formula, symmetry, case, functional, remark, result
HfZr3CN3, R3m, +0.5% strain applied along the [1-100] axis, r2SCAN, -, volume 12 Å³ per atom
BiGaTe3 (bismuth gallium telluride), -, sheet, PBE, doubtful, ionization potential 5.0 eV
alpha-gallia, -, "(0001) in-plane biaxial strain of +2.4%, no out-of-plane cell relaxation", GFN1-xTB (tight binding), -, "energy relative to the unstrained cell 12.47 meV/atom; mean in-plane stress, positive in tension 7.614 GPa"
TiTaWN3 (titanium tantalum tungsten nitride), Pm, pressure: 4.5 GPa, LDA, -, density of states within about 0.4 eV of the Fermi level 0.214 states/eV per atom
TaTiRu2, P4/mmm, -3% biaxial strain in the (100) plane, LDA, -, volume 14 Å³ per atom
MnFeBr4, -, "sheet, +4% uniaxial strain in its plane, at right angles to a shortest lattice vector, other dimensions held", RPBE, doubtful: it includes the strain energy of another functional's geometry, energy relative to the unstrained cell -13.60 meV/atom
CrFePtPd intermetallic, Pmm2, "+1.12% shear, axes [001] and [010]", CHGNet 0.3.0 (machine-learned potential), -, energy relative to the unstrained cell 0.178 meV/atom; shear stress 0.394 GPa
Ru3Co2Al5 intermetallic, P2/m, -, PBE, -, shortest distance from Al to its first shell of neighbours 2.509 Å; longest distance from Al to its first shell of neighbours 3.020 Å
Zr3Nb2Cr3N8, Pm, -, HSE06, -, largest spin moment on one atom 2.358 μB
Co2InNi, Cmmm, -, PBEsol, -, energy of formation 0.3 eV per atom
Au3Fe, C2/m, -, MACE-MPA-0 (machine-learned potential), -, lowest optical phonon at the zone centre (negative if imaginary) 54.85 cm⁻¹
In3AlN4 (indium aluminum nitride), Pm, -, optB86b-vdW, -, computed band gap 0.4 eV
In4Ga2P3As3, Cm, -, PBE+SOC, doubtful: it includes the strain energy of another functional's geometry, energy of formation -0.3 eV per atom
Cd3HgS3Se, Pm, -, Stillinger-Weber (force field), -, lowest optical phonon at the zone centre (negative if imaginary) 67.78 cm⁻¹
In6P4SbAs, Cm, -, GFN1-xTB (tight binding), -, lowest optical phonon at the zone centre (negative if imaginary) 24.41 cm⁻¹
Pb3STe2, I4/mmm, -1.2% strain applied along the [001] axis, PBE, -, computed smallest direct gap 0.323 eV